Simulation summary

PbSiCl$_6$ (P312, No. 149) was studied in MACE-MPA-0+D3(BJ) (machine-learned potential), where its single-crystal elastic constant C11 equals 18.11 GPa, its single-crystal elastic constant C12 equals 18.47 GPa, its single-crystal elastic constant C13 equals 2.87 GPa, its single-crystal elastic constant C33 equals 20.71 GPa and its single-crystal elastic constant C44 equals 0.88 GPa.

Within LDA, AgSbBr$_4$ (P3m1, No. 156) (remark: doubtful: the cell is unstable against strain in DFT) is found to have a single-crystal elastic constant C11 of 14.36 GPa, a single-crystal elastic constant C12 of 31.21 GPa, a single-crystal elastic constant C13 of 13.36 GPa, a single-crystal elastic constant C33 of 24.85 GPa and a single-crystal elastic constant C44 of 5.92 GPa.

CoNiCuIn (F-43m) was studied in MACE-MPA-0 (machine-learned potential), where its single-crystal elastic constant C11 equals 133.2 GPa, its single-crystal elastic constant C12 equals 146.9 GPa and its single-crystal elastic constant C44 equals 62.69 GPa.

Within MACE-MPA-0 (machine-learned potential), the gold lithium oxide AuLi$_7$O$_4$ (R-3m, No. 166) is found to have a single-crystal elastic constant C11 of 77.10 GPa, a single-crystal elastic constant C12 of 40.49 GPa, a single-crystal elastic constant C13 of 20.92 GPa, a single-crystal elastic constant C33 of 84.02 GPa and a single-crystal elastic constant C44 of 7.12 GPa.

Within PET-MAD-S 1.6 (machine-learned potential), LiCdIn$_2$ intermetallic (F-43m, No. 216) is found to have a single-crystal elastic constant C11 of 27.88 GPa, a single-crystal elastic constant C12 of 47.24 GPa and a single-crystal elastic constant C44 of 1.46 GPa.

Within PET-OMat-S (machine-learned potential), the samarium copper sulfide Sm$_2$CuS$_4$ (I4/mmm, No. 139) is found to have a single-crystal elastic constant C11 of 159.4 GPa, a single-crystal elastic constant C12 of 42.54 GPa, a single-crystal elastic constant C13 of 53.78 GPa, a single-crystal elastic constant C33 of 142.2 GPa and a single-crystal elastic constant C44 of -14.77 GPa.

the platinum antimonide Pt$_7$Sb (Fm-3m, No. 225) was studied in GFN1-xTB (tight binding), where its single-crystal elastic constant C11 equals 201.6 GPa, its single-crystal elastic constant C12 equals 237.5 GPa and its single-crystal elastic constant C44 equals -23.33 GPa.

Pd4Sn3Si (R3) was studied in PET-MAD-S 1.6 (machine-learned potential), where its single-crystal elastic constant C11 equals 114.3 GPa, its single-crystal elastic constant C12 equals 107.9 GPa, its single-crystal elastic constant C13 equals 73.60 GPa, its single-crystal elastic constant C33 equals 153.5 GPa and its single-crystal elastic constant C44 equals 17.36 GPa.

Au$_2$Cu$_2$InAg intermetallic (I4mm, No. 107) was studied in MACE-MPA-0 (machine-learned potential), where its single-crystal elastic constant C11 equals 106.3 GPa, its single-crystal elastic constant C12 equals 77.28 GPa, its single-crystal elastic constant C13 equals 71.88 GPa, its single-crystal elastic constant C33 equals 109.0 GPa and its single-crystal elastic constant C44 equals -6.97 GPa.

Within PBE+D3(BJ), PbZnNCl (P3m1) (remark: doubtful: the cell is unstable against strain in DFT) is found to have a single-crystal elastic constant C11 of 66.82 GPa, a single-crystal elastic constant C12 of 23.81 GPa, a single-crystal elastic constant C13 of 6.63 GPa, a single-crystal elastic constant C33 of 31.84 GPa and a single-crystal elastic constant C44 of -5.81 GPa.

Within PET-OMat-S (machine-learned potential), TaRuCoNi (F-43m) is found to have a single-crystal elastic constant C11 of 169.0 GPa, a single-crystal elastic constant C12 of 232.8 GPa and a single-crystal elastic constant C44 of 105.6 GPa.

Within PET-OMat-S (machine-learned potential), Ru7Co (Im-3m) is found to have a single-crystal elastic constant C11 of 38.30 GPa, a single-crystal elastic constant C12 of 324.3 GPa and a single-crystal elastic constant C44 of 137.6 GPa.

Within PET-OMat-S (machine-learned potential), PbZnSeTe (R3m, No. 160) is found to have a single-crystal elastic constant C11 of 8.59 GPa, a single-crystal elastic constant C12 of 62.51 GPa, a single-crystal elastic constant C13 of 0.72 GPa, a single-crystal elastic constant C33 of 17.87 GPa and a single-crystal elastic constant C44 of -40.49 GPa.

Within PET-OMat-S (machine-learned potential), Nb3MoO6 (R3) is found to have a single-crystal elastic constant C11 of 218.1 GPa, a single-crystal elastic constant C12 of 210.4 GPa, a single-crystal elastic constant C13 of 203.9 GPa, a single-crystal elastic constant C33 of 297.9 GPa and a single-crystal elastic constant C44 of 130.0 GPa.

Within SevenNet-l3i5 (machine-learned potential), the titanium zirconium germanide TiZr$_2$Ge (R-3m, No. 166) (remark: not the ground state) is found to have a single-crystal elastic constant C11 of 135.5 GPa, a single-crystal elastic constant C12 of 109.5 GPa, a single-crystal elastic constant C13 of 101.9 GPa, a single-crystal elastic constant C33 of 143.1 GPa, a single-crystal elastic constant C44 of 5.45 GPa and a highest zone-center phonon frequency of the computed cell of 201.0 cm⁻¹.

Within CHGNet 0.3.0 (machine-learned potential), Sr$_2$SiMnO$_6$ (P-3m1, No. 164) (remark: not the ground state) is found to have a single-crystal elastic constant C11 of 144.0 GPa, a single-crystal elastic constant C12 of 57.62 GPa, a single-crystal elastic constant C13 of 28.31 GPa, a single-crystal elastic constant C33 of 278.3 GPa and a single-crystal elastic constant C44 of -2.69 GPa.

NiCu6Al (R-3m) was studied in SevenNet-l3i5 (machine-learned potential), where its single-crystal elastic constant C11 equals 224.0 GPa, its single-crystal elastic constant C12 equals 114.9 GPa, its single-crystal elastic constant C13 equals 83.63 GPa, its single-crystal elastic constant C33 equals 257.2 GPa and its single-crystal elastic constant C44 equals 24.94 GPa.

Within PET-OMat-S (machine-learned potential), the lithium vanadium telluride Li$_3$VTe$_4$ (Pm-3m, No. 221) is found to have a single-crystal elastic constant C11 of 96.14 GPa, a single-crystal elastic constant C12 of -0.46 GPa and a single-crystal elastic constant C44 of 0.07 GPa.

LaScB$_4$C$_4$ (P4/m, No. 83) was studied in MACE-MPA-0 (machine-learned potential), where its single-crystal elastic constant C11 equals 506.2 GPa, its single-crystal elastic constant C12 equals 276.3 GPa, its single-crystal elastic constant C13 equals 72.80 GPa, its single-crystal elastic constant C33 equals 227.9 GPa and its single-crystal elastic constant C44 equals -5.75 GPa.

Within PBE, KNa2SbI6 (P4/m) (remark: doubtful: the cell is unstable against strain in DFT) is found to have a single-crystal elastic constant C11 of 11.70 GPa, a single-crystal elastic constant C12 of 7.65 GPa, a single-crystal elastic constant C13 of 4.51 GPa, a single-crystal elastic constant C33 of 39.40 GPa and a single-crystal elastic constant C44 of -10.53 GPa.

BaMoO3 (Pm-3m) (on the lattice of BaPbO3) was studied in SevenNet-l3i5 (machine-learned potential), where its single-crystal elastic constant C11 equals 84.40 GPa, its single-crystal elastic constant C12 equals 116.6 GPa and its single-crystal elastic constant C44 equals 44.22 GPa.

Within PET-MAD-S 1.6+D3(BJ) (machine-learned potential), the lead titanium nitride PbTiN$_2$ (P3m1, No. 156) (remark: doubtful: the cell is unstable against strain in DFT) is found to have a single-crystal elastic constant C11 of 182.7 GPa, a single-crystal elastic constant C12 of 89.14 GPa, a single-crystal elastic constant C13 of 12.51 GPa, a single-crystal elastic constant C33 of 50.52 GPa and a single-crystal elastic constant C44 of -106.0 GPa.

GeSSe (P3m1, No. 156) was studied in PBE+D3(BJ) (remark: doubtful), where its single-crystal elastic constant C11 equals 121.4 GPa.

β-hafnium was studied in optB88-vdW (remark: doubtful: the cell is unstable against strain in DFT), where its single-crystal elastic constant C11 equals 75.00 GPa, its single-crystal elastic constant C12 equals 116.5 GPa and its single-crystal elastic constant C44 equals 53.23 GPa.

La$_2$GeBr$_2$ (R-3m, No. 166) (with the lattice vectors of La$_2$GeI$_2$) was studied in r²SCAN+D3(BJ), where its single-crystal elastic constant C11 equals 54.57 GPa, its single-crystal elastic constant C12 equals 10.24 GPa, its single-crystal elastic constant C13 equals -1.69 GPa, its single-crystal elastic constant C33 equals 1.42 GPa and its single-crystal elastic constant C44 equals -7.63 GPa.

the nickel zirconium phosphide NiZrP$_2$ (P4/nmm, No. 129) was studied in SevenNet-0 (machine-learned potential), where its single-crystal elastic constant C11 equals 218.4 GPa, its single-crystal elastic constant C12 equals 114.6 GPa, its single-crystal elastic constant C13 equals 119.8 GPa, its single-crystal elastic constant C33 equals 216.2 GPa and its single-crystal elastic constant C44 equals -9.04 GPa.

the silver hafnium tungsten sulfide Ag$_2$HfWS$_6$ (R3, No. 146) was studied in MACE-MPA-0 (machine-learned potential), where its single-crystal elastic constant C11 equals 45.35 GPa, its single-crystal elastic constant C12 equals 86.62 GPa, its single-crystal elastic constant C13 equals 29.51 GPa, its single-crystal elastic constant C33 equals 68.37 GPa and its single-crystal elastic constant C44 equals -83.30 GPa.

Within SevenNet-l3i5 (machine-learned potential), CoIr2Si6 (P-3m1) is found to have a single-crystal elastic constant C11 of 158.4 GPa, a single-crystal elastic constant C12 of 123.8 GPa, a single-crystal elastic constant C13 of 153.2 GPa, a single-crystal elastic constant C33 of 256.3 GPa and a single-crystal elastic constant C44 of 25.41 GPa.

Within MACE-MPA-0 (machine-learned potential), Pt7GeSi (P3m1) is found to have a single-crystal elastic constant C11 of 199.6 GPa, a single-crystal elastic constant C12 of 226.7 GPa, a single-crystal elastic constant C13 of 141.9 GPa, a single-crystal elastic constant C33 of 145.6 GPa and a single-crystal elastic constant C44 of 34.04 GPa.

Within PET-OMat-S (machine-learned potential), B2NP (P-3m1) is found to have a single-crystal elastic constant C11 of 10.53 GPa, a single-crystal elastic constant C12 of 467.4 GPa, a single-crystal elastic constant C13 of 52.77 GPa, a single-crystal elastic constant C33 of 561.3 GPa and a single-crystal elastic constant C44 of -131.5 GPa.

Within EAM (force field), TiTaNi3Al3 (R3m) is found to have a single-crystal elastic constant C11 of 116.3 GPa, a single-crystal elastic constant C12 of 90.19 GPa, a single-crystal elastic constant C13 of 42.92 GPa, a single-crystal elastic constant C33 of 201.9 GPa and a single-crystal elastic constant C44 of 2.34 GPa.

RuMo2Al (Fm-3m) was studied in PBEsol (remark: doubtful: the cell is unstable against strain in DFT), where its single-crystal elastic constant C11 equals 202.2 GPa, its single-crystal elastic constant C12 equals 256.4 GPa and its single-crystal elastic constant C44 equals 84.15 GPa.